Calculated properties

Formula & Symmetry & Theory & Density of states N(E) averaged over approximately E$_F$ ± 0.2 eV [states/eV per atom] & Spin polarization ratio near the Fermi energy [%] & Highest spin moment of any atom [μB] \\
\hline
DyNiIn$_{2}$ & Cmcm & r²SCAN & 1.020 & -59.84 & 4.676 \\